HSE06 on r2SCAN geometries run on amorphous In-Ga-Zn oxide (In:Ga:Zn = 2:3:1), Ga atom (neighbours O at 1.82, 1.84 and 1.87 Å; nearest metal Zn at 3.10 Å; 1.91 Å from the defect) with the most spin in its sphere at an O vacancy (charge +1; the missing O was bonded to 2 In and 2 Ga; nearest metals Ga at 1.9 Å, In at 2.3 Å, Ga at 2.5 Å, In at 2.8 Å and In at 3.6 Å) (remark: a learned potential made the glass; it may ionize in a larger cell; this form is never the stable one in HSE06) finished: s-projected atomic spin population (PAW sphere) = 0.093 electrons, p-electron spin moment of the atom within its PAW sphere = 0.102 electrons, d component of the site-projected spin magnetisation (PAW sphere) = 0.007 electrons
r2SCAN+rVV10 run on free-standing wurtzite (P6_3mc) GaN(112̄0) slab with 10 cation layers, at +2% biaxial strain, bare (remark: not checked against measurements) finished: average bond length d_avg in cation layer 1 from the surface (mean of both sides of the slab) = 1.874 Å, average bond length d_avg in cation layer 2 from the surface (mean of both sides of the slab) = 1.961 Å, average bond length d_avg in cation layer 3 from the surface (mean of both sides of the slab) = 1.975 Å, average bond length d_avg in cation layer 4 from the surface (mean of both sides of the slab) = 1.966 Å, average bond length d_avg in cation layer 5 from the surface (mean of both sides of the slab) = 1.967 Å
HISS run on monoclinic HfO2 in P21/c, C on O's site, on the O site with 3 Hf neighbours at a mean 2.08 Å, net spin 0 μB at charge +4 and 1 μB at charge +3, in a metastable form at charge +3 (remark: it has rearranged away from the named sites; such values missed their lab check) finished: emission FWHM at 0 K for electron capture in charge state +4 = 0.52 eV
r2SCAN-D4//PBE0-D3(BJ) run on gas-phase reaction Sb(iPr)3 → Sb(iPr)2 + iPr finished: DH_298 (bond dissociation enthalpy) = 191.0 kJ mol⁻¹
hybrid DFT (HSE06) run on O vacancy in the vicinity of the a-InGaZnO₄/a-SiO₂ interface (model no. 2), 4.4 Å into the amorphous SiO2 from interface 1, at a site bonded to 2 Si (remark: one site in one model) finished: spin-only total magnetic moment of the supercell, charge state +2 = 0.00 Bohr magnetons, shortest Si-Si distance across the vacancy in charge state +2 = 4.43 Å
rev-vdW-DF2//r2SCAN+rVV10 run on amorphous SiO₂ with 4.1 OH/nm², reaction [C6H4N3]* + HfCp(NMe2)3 → NMe2* + [C6H4N3]Hf(C5H5)(NMe2)2 (HfCp(NMe2)3 = (cyclopentadienyl)tris(dimethylamido)hafnium) at a full inhibitor layer of benzotriazole (bound by benzotriazole + OH* → C6H4N3* + H2O; 2.1 per nm²), 1.45 nm² cell (remark: not checked against measurements; one patch of a glass that a learned potential made; the separated products may be too high; the slab has a lower form) finished: E(separated products) − E(separated reactants) = -0.44 eV
ωB97M-V//r2SCAN+rVV10 run on (1̄11) surface of β-ZrF₄, reaction Zr* + 4 F* + HCl(g) → Zr vacancy + ZrF3Cl(g) + HF(g) at a top Zr atom (originally bonded to 6 F), 1.80 nm² cell (remark: r2SCAN+rVV10 missed its lab check on which materials etch) finished: overall reaction energy per atom removed = 2.96 eV
hybrid DFT (HSE06) run on Y_ad on free-standing ML InSe (remark: the same atoms are lower as another defect; not checked against measurements) finished: formation enthalpy of the neutral defect relative to hcp Y = 0.77 eV
r2SCAN+rVV10 run on P42/nmc tetragonal ZrO₂ containing 6.25% aluminum and 6.25% tantalum on the metal sites, clamped to the polar phase's (001) plane at 0% biaxial strain, in its own lowest orientation, one quasi-random Zr28Al2Ta2O64 cell (remark: this method missed its lab check; the tetragonal cell is distorted, and is tetragonal only on average) finished: ⟨ε^S⟩, static relative permittivity = 38.4, clamped out-of-plane static dielectric constant with the c axis lying in the film plane = 47.6, minimum principal value of the static relative permittivity tensor at fixed strain = 18.4, middle principal static relative permittivity at fixed strain = 44.7, highest principal component of the static clamped-strain permittivity = 52.2
DFT (r2SCAN) run on the Ti-terminated rock-salt TiN(111) / CsCl-type RuAl(110) junction, listed from the bottom up, matched at 10:6 surface cells, strained by up to 1.2%, each crystal's close-packed rows turned from the last one's by 19° (remark: an idealized interface) finished: interlayer spacing (between the lower TiN and the upper RuAl) = 2.30 Å, minimum distance between N in the bottom TiN layer and Al in the top RuAl layer = 3.63 Å, minimum distance between N in the bottom TiN layer and Ru in the top RuAl layer = 3.40 Å, minimum distance between Ti in the bottom TiN layer and Al in the top RuAl layer = 2.62 Å, minimum distance between Ti in the bottom TiN layer and Ru in the top RuAl layer = 2.32 Å
harmonic transition-state theory on rev-vdW-DF2 run on c-[CCH₂CH₂CHCCHCH₂CH]* + O* → c-[CCCH₂CH₂CCHCH₂CH]* + OH* on Ir(111) (remark: this method missed its lab check on barriers) finished: log10 of the forward rate coefficient in s⁻¹ per surface site at 200 °C, for unit coverages of the reactants = 0.5, log10 of the forward rate coefficient in s⁻¹ per surface site at 300 °C, for unit coverages of the reactants = 2.8, log10 of the forward rate coefficient in s⁻¹ per surface site at 400 °C, for unit coverages of the reactants = 4.4, common logarithm of the rate constant of the back reaction in s⁻¹ per site, at 300 °C and unit coverages = 2.2
RPBE//r2SCAN+rVV10 run on clean Si(001)-2×1, with one Sn atom just under the site, reaction PH3(g) → PH2* + H* (dissociative adsorption) at the two atoms of one dimer (bare Si and bare Si), 2.36 nm² cell (remark: r2SCAN+rVV10 missed its lab check on barriers) finished: transition state energy with respect to the isolated reactants = -0.02 eV, reverse activation barrier E_a(rev) = 1.72 eV
detailed balance with unit sticking on optB88-vdW//rev-vdW-DF2 run on adsorbed SiCl₃N(CH₃)₂ on Si-terminated CoSi₂(111) (remark: the same calculation in rev-vdW-DF2 missed its lab check on binding energies) finished: log10 of the thermal desorption rate constant k_des in s⁻¹ at 200 °C = 10.1, log10 of the thermal desorption rate constant k_des in s⁻¹ at 300 °C = 11.3, log10 of the thermal desorption rate constant k_des in s⁻¹ at 400 °C = 12.1
hybrid DFT (HSE06) run on Au_ad on free-standing ML GaSe (remark: such sites, shapes and spins missed their lab check) finished: total spin moment, charge state +1 = 0.0 Bohr magnetons, Au–Se bond length to the nearest neighbor (q = +1) = 2.69 Å, height of the Au atom above the outermost atomic plane (q = +1) = 1.59 Å, Bader charge of Au for the defect in charge state +1 = 0.23 e, total spin moment, charge state 0 = 1 Bohr magnetons, Au–Se bond length to the nearest neighbor (q = 0) = 2.59 Å
B3LYP-D4/C-PCM run on first intermediate in the aqueous cleavage of the Ge-Si bond of Ge(SiH3)(OH)2-SiH3 (a cluster model of SiGe) by F⁻ with NH4⁺, 3 further explicit waters, etchant at 1 mol/L, its parts already together, associative path; at this point: adduct finished: Ge–Si distance to the leaving group = 2.393 Å, new Ge–F bond length = 2.194 Å, angle θ between the newly formed bond and the bond to the leaving group (LG) = 81 degrees
HSE06 (partly with r2SCAN force constants) + T-matrix and Boltzmann transport run on 4H-SiC in P63mc, Na on C's site, 4H polytype, hexagonal (h) C site, charge +3, Na relaxed off the site, like an interstitial beside a vacancy, no free-carrier scattering, averaged over directions (remark: the same calculation in r2SCAN missed its lab check on dopants that give free carriers; the defect's scattering is probably a little low; rough, as it's largely extrapolated to long waves; from a small supercell, whose images affect the defect strongly) finished: phonon thermal conductivity at 300 K and a defect density of 1 × 10²¹ cm⁻³ = 44.3 W/m-K